Pd$_2$AgBi (space group No. 225) | DFT-PBE | bulk modulus: 106 GPa
Fe6CoPt (space group P4/mmm), -3% uniaxial strain along [110] | DFT-PBE | volume: 12.2 Å³/atom
InAlP$_2$ (space group No. 115), ε = +1% along [110], all other strain components zero | DFT-PBEsol | calculated band gap: 1.40 eV; vs experimental value: Al0.5In0.5P (alloy, F-43m): smallest direct gap 2.61 eV (film, 6e+17 carriers per cm³, p-type cladding layer in laser structure, photoreflectance)
Zr3TiO8 (space group Amm2), -1% uniaxial strain along [100] | SevenNet-l3i5 (machine-learned potential) | energy relative to the unstrained cell: 0.424 meV/atom | uniaxial stress, positive in tension: -1.184 GPa
InBi (space group No. 129), [001] axis strained uniaxially by -2.4% | PET-OMat-S (machine-learned potential) | lowest optical phonon at the zone centre (negative if imaginary): 28.14 cm⁻¹
Al$_2$B$_4$N$_3$As$_3$ (space group No. 38), with the lattice vectors of Al$_2$B$_4$N$_3$P$_3$ | r2SCAN+rVV10 | mean electron mass: 0.60 m_e
Ge$_2$Si$_5$C$_5$ (space group No. 156), under 1 GPa | DFT-r2SCAN | volume: 12.5 Å³/atom
Zn$_3$CTe (space group No. 47), under 4 GPa | DFT (LDA) | volume: 15.7 Å³/atom
Cu$_3$Co$_5$ (space group No. 25) | EAM (force field) | lowest optical phonon at the zone centre (negative if imaginary): 84.89 cm⁻¹
TaNbW2S4Se4 (space group P-6m2) | GFN1-xTB (tight binding) | volume: 17.4 Å³/atom
Li2CdGe (space group Fm-3m) | PET-MAD-S 1.6 (machine-learned potential) | lowest optical phonon at the zone centre (negative if imaginary): 84.69 cm⁻¹
ZrTiSi$_2$O$_8$ (space group No. 150), ordering with P321 symmetry, 0% of pairs unlike | PBE0 (remark: doubtful: it includes the strain energy of another functional's geometry) | energy relative to the P3 order: 5.457 meV/atom
MoS2, sheet, +1% biaxial strain in its plane | DFT-PBEsol | energy relative to the unstrained cell: 2.693 meV/atom | mean in-plane stress, positive in tension: 1.669 N/m
SiSI2 (space group C2/m) | rVV10 | volume: 32.3 Å³/atom
Cs2FI (space group R-3m) | PET-MAD-S 1.6 (machine-learned potential) | lowest optical phonon at the zone centre (negative if imaginary): 47.50 cm⁻¹
4H diamond (C) | AIREBO (force field) | energy relative to the diamond structure: 77.85 meV/atom
TaRu2Al (space group P4/mmm) | DFT-PBE | density of states within about 0.2 eV of the Fermi level: 0.240 states/eV per atom | mean Fermi velocity: 4.531 10⁵ m/s
TiO2(B) (space group C2/m) | DFT-PBE | hole mass (harmonic mean over directions): 3.767 m_e; vs experimental value: TiO2 (anatase, I41/amd): hole mass 0.8 m_e
Sr2Cu3O4Br2 (space group I4/mmm), +1% uniaxial strain along [001] | DFT-r2SCAN | net moment: 0.09 μB/atom
AuBr, 2D form, ΔL/L$_0$ = +6% along the in-plane direction orthogonal to a shortest lattice vector, other dimensions clamped | TPSS | electron affinity: 3.19 eV
MoO2Se (space group P4/mmm), at 5 GPa | revPBE | volume: 18.0 Å³/atom
PtNi$_3$Ge$_2$Si$_2$ (space group No. 38) | DFT-PBE | calculated band gap: 0.00 eV
beta-LiAl (space group Fd-3m), -0.75% biaxial strain in the (001) plane | DFT-PBEsol | lowest optical phonon at the zone centre (negative if imaginary): 271.7 cm⁻¹
MgZnO$_2$ (space group No. 156), under biaxial strain of -1.5% in the (0001) plane | PET-OMat-S (machine-learned potential) | energy relative to the unstrained cell: 3.567 meV/atom | mean in-plane stress, positive in tension: -3.113 GPa
GeBr$_4$ (space group No. 215), under biaxial strain of +1.5% in the (001) plane | LAK (remark: doubtful) | hole mass (harmonic mean over directions): 2.436 m_e
GaAl$_3$P$_2$N$_6$ (space group No. 156) | PET-MAD-S 1.6 (machine-learned potential) | lowest optical phonon at the zone centre (negative if imaginary): -419.3 cm⁻¹
WMoO$_6$ (space group No. 123) | DFT-PBE | energy of formation: -1.99 eV/atom
AlSe, 2D form | PBEsol+D3(BJ) | calculated band gap: 1.59 eV
Nb$_2$Si$_4$C$_5$ (space group No. 166) | rev-vdW-DF2 | density of states within about 0.4 eV of the Fermi level: 0.214 states/eV per atom
InAl3O6 (space group R-3) | DFT-r2SCAN | static permittivity: 10.1
Sn2S3Se (space group Cm) | PET-OMAD-S+D3(BJ) (machine-learned potential) | volume: 21.7 Å³/atom
NbRh$_6$Ge$_6$ (space group No. 191) | MACE-MPA-0 (machine-learned potential) | bulk modulus: 187 GPa